DFT results

At the r2SCAN level, Cd3Se2Te (#156) (P3m1 order with 17% unlike pairs) shows a volumetric mass density of 5.567 g/cm³, a mean NN distance of 2.697 Å, a lattice constant a of 4.442 Å and a length of lattice vector c of 21.74 Å.
At the PBE level, MgCd2O3 (#156) shows a volumetric mass density of 5.330 g/cm³, a mean NN distance of 2.105 Å, a lattice constant a of 3.515 Å, a length of lattice vector c of 17.31 Å and a ⟨d⟩ from the Cd site to its 4 NNs of 2.208 Å.
At the PBEsol level, KLiBi2O6 (R32) shows a volumetric mass density of 6.822 g/cm³, a mean NN distance of 2.157 Å, a lattice constant a of 5.753 Å, a length of lattice vector c of 14.27 Å and a ⟨d⟩ from the Bi site to its 6 NNs of 2.124 Å.
At the PBE level, barium iron tantalate (Ba2FeTaO6) (#123) (spins alternating (110) planes) shows a volumetric mass density of 7.258 g/cm³ and a mean NN distance of 2.166 Å.